Ru(0001) (clean) vs. a-SiO2 (4.1 OH nm⁻²), initial uptake of bis(ethylcyclopentadienyl)ruthenium after the inhibitor bis(dimethylamino)dimethylsilane (100 Pa; a layer with a one-molecule gap in each cell wherever it stays), precursor partial pressure 10 Pa; transition-state theory on rev-vdW-DF2//r2SCAN+rVV10 (no better than guessing on published processes) (remark: this method missed its lab check on sticking probabilities; first steps on ideal surfaces, not a film's selectivity; one patch of a glass that a learned potential made; the slab has a lower form; this approach missed its lab check on selectivity; uptake on Ru(0001) may be too high; uptake on SiO2 may be too high); log10 of the ratio of the uptake rate on Ru(0001) to that on SiO2 at 150 °C 28.1; log10 of the ratio of the uptake rate on Ru(0001) to that on SiO2 at 250 °C 23.1